First-principles data

Crystal & Space group & Functional & Result \\
\hline
InSbSe & Cm & r²SCAN+rVV10 & effective hole mass along a direction tilted 6° from the normal to the a–b plane 0.23 m_0; hole effective mass along b 0.81 m_0; m_h* (6° from a) 2.3 m_0 \\
NaPbMoF6 & P-31c & r²SCAN+U & hole effective mass in the ab plane 4.2 m_0; m*_h,∥c 2.5 m_0 \\
(NH4)2Mn(H2P2O7)2·2H2O & P-1 & r²SCAN+U+rVV10 & hole effective mass along b 16 m_0 \\
BiAlO3 & Pmc21 & r2SCAN & m_h* (∥ a) 0.61 m_0; m*_h,∥c 0.95 m_0; hole effective mass along b 0.96 m_0 \\
BaCu2SiSeS3 & P1 & r2SCAN & effective hole mass along a direction tilted 8° from the normal to the b–c plane 0.74 m_0; hole effective mass m_h* at 6° from [010] 2.1 m_0; effective hole mass along a direction tilted 12° from the normal to the a–b plane 4.0 m_0 \\
C5H8ClN3 & C2/m & r²SCAN+rVV10 & m_h* (3° from a) 6.4 m_0; hole effective mass along b 8.3 m_0; effective hole mass along a direction tilted 3° from the normal to the a–b plane 20 m_0 \\
Bi4Te3Se3 & R3m & r²SCAN+rVV10 & hole effective mass in the ab plane 0.34 m_0; m*_h,∥c 0.48 m_0 \\
C12H18BaN8O10 & C2 & r²SCAN+rVV10 & hole effective mass along b 1.1 m_0 \\